Computed values

Within binary-encounter-Bethe (BEB) theory on G0W0 levels//ωB97X-D3(BJ), gaseous Fe(C6H6)(C4H6) (name: (benzene)(butadiene)iron) (remark: not checked against measurements) is found to have a k_iz (Maxwellian, T_e = 2 eV) of 1.9e-15 m³/s, a k_iz (Maxwellian, T_e = 3 eV) of 1e-14 m³/s, a k_iz (Maxwellian, T_e = 5 eV) of 5.1e-14 m³/s and a k_iz (Maxwellian, T_e = 10 eV) of 2.3e-13 m³/s.
Within binary-encounter-Bethe (BEB) theory on G0W0 levels//ωB97X-D3(BJ), gaseous Sb(OMe)2 (name: dimethoxoantimony) (remark: not checked against measurements) is found to have a k_iz (Maxwellian, T_e = 2 eV) of 5.7e-16 m³/s, a k_iz (Maxwellian, T_e = 3 eV) of 3.7e-15 m³/s, a k_iz (Maxwellian, T_e = 5 eV) of 2.1e-14 m³/s and a k_iz (Maxwellian, T_e = 10 eV) of 1e-13 m³/s.
gaseous W(CO)5(NMe3) (name: pentacarbonyl(trimethylamine)tungsten) was studied in binary-encounter-Bethe (BEB) theory on Hartree-Fock orbitals with an ωB97M-V threshold (remark: not checked against measurements; its ionization threshold is unsure), where its k_iz (Maxwellian, T_e = 2 eV) equals 1.7e-15 m³/s, its k_iz (Maxwellian, T_e = 3 eV) equals 8.5e-15 m³/s, its k_iz (Maxwellian, T_e = 5 eV) equals 4.1e-14 m³/s and its k_iz (Maxwellian, T_e = 10 eV) equals 1.9e-13 m³/s.
gaseous GeEt2 (name: diethylgermanium) was studied in binary-encounter-Bethe (BEB) theory on G0W0 levels//ωB97X-D3(BJ) (remark: not checked against measurements), where its k_iz (Maxwellian, T_e = 2 eV) equals 7.9e-16 m³/s, its k_iz (Maxwellian, T_e = 3 eV) equals 5.1e-15 m³/s, its k_iz (Maxwellian, T_e = 5 eV) equals 2.8e-14 m³/s and its k_iz (Maxwellian, T_e = 10 eV) equals 1.3e-13 m³/s.
Within binary-encounter-Bethe (BEB) theory on G0W0 levels//ωB97X-D3(BJ), gaseous OsF5 (name: osmium pentafluoride) (remark: not checked against measurements) is found to have a k_iz (Maxwellian, T_e = 2 eV) of 3.8e-17 m³/s, a k_iz (Maxwellian, T_e = 3 eV) of 5.5e-16 m³/s, a k_iz (Maxwellian, T_e = 5 eV) of 5.9e-15 m³/s and a k_iz (Maxwellian, T_e = 10 eV) of 4.5e-14 m³/s.
Within binary-encounter-Bethe (BEB) theory on G0W0 levels//ωB97X-D3(BJ), gaseous MoMe3 (name: trimethylmolybdenum) (remark: not checked against measurements) is found to have a k_iz (Maxwellian, T_e = 2 eV) of 9.5e-16 m³/s, a k_iz (Maxwellian, T_e = 3 eV) of 5.9e-15 m³/s, a k_iz (Maxwellian, T_e = 5 eV) of 3.1e-14 m³/s and a k_iz (Maxwellian, T_e = 10 eV) of 1.4e-13 m³/s.
Within binary-encounter-Bethe (BEB) theory on G0W0 levels//ωB97X-D3(BJ), gaseous CH2FCHF (name: 1,2-difluoroethyl radical) (remark: not checked against measurements) is found to have a k_iz (Maxwellian, T_e = 2 eV) of 7.7e-17 m³/s, a k_iz (Maxwellian, T_e = 3 eV) of 7e-16 m³/s, a k_iz (Maxwellian, T_e = 5 eV) of 5.4e-15 m³/s and a k_iz (Maxwellian, T_e = 10 eV) of 3.5e-14 m³/s.